Simulation summary

r²SCAN run on crystalline Zr3AlN4 on amorphous HfO2 with 2 O/nm² between them (remark: a learned potential made the glass; this method failed its lab check) finished: effective work function = 3.553 eV
r²SCAN run on Ag3Mg on amorphous ZrO2 (remark: a learned potential made the glass; this method failed a lab check: effective work function on HfO₂) finished: effective work function = 3.625 eV
r²SCAN run on CaTi on amorphous HfO2 (remark: a learned potential made the glass; this method failed a lab check: effective work function on HfO₂) finished: effective work function = 3.277 eV
r²SCAN run on crystalline Hf3TaN4 on amorphous ZrO2 with 4.5 O/nm² between them (remark: a learned potential made the glass; this method failed its lab check) finished: effective work function = 3.873 eV